DFT results

Within PBEsol, a neutral vacant selenium site (Vac_Se) (site 2 of 4) in MgZn2Se2Te (space group P3m1, No. 156) (48-atom cell, μi = μi(pure element)) is found to have an energy of formation of 3.59 eV.
The neutral chlorine self-interstitial (Cl_i) in ScHCl (space group R-3m, No. 166) (24-atom cell, μi = μi(pure element)) was studied in r2SCAN+D3(BJ)-ATM (remark: doubtful: it includes the strain energy of another functional's geometry), where its energy of formation equals 1.38 eV.
A neutral Mo vacancy (site 2 of 4) in TaMo15 (space group Pm-3m) (32-atom cell, Ta-rich) was studied in HSE06 (remark: doubtful: it includes the strain energy of another functional's geometry), where its energy of formation equals 3.96 eV.
Within PET-OMat-S (machine-learned potential), a neutral carbon interstitial (C_i) in Ca3HfPd4 (space group P4/mmm, No. 123) (32-atom cell, μi = μi(pure element)) is found to have an energy of formation of 0.57 eV.